{"compound": "Lu2CCl2", "space_group": "R-3m", "system": "under uniaxial strain of +2% in the [1-100] direction", "method": "rev-vdW-DF2", "remark": "doubtful", "mean electron mass [m_e]": 0.45}
{"compound": "TiSHBr", "space_group": "R3m", "system": "at the lattice parameters of TiSHCl", "method": "DFT (LDA)", "mean electron mass [m_e]": 1.02}